Simulation summary

compound, system, theory, remark, nickel solute magnetic moment [μ_B]
Ni at the grain boundary of a Σ3 (112)[1-10] symmetric tilt bicrystal of fcc Rh, "substitutional (Rh replaced), solute loading 1.41 atoms per nm²", DFT-r2SCAN, the functionals differ on the solute's moment, 0.65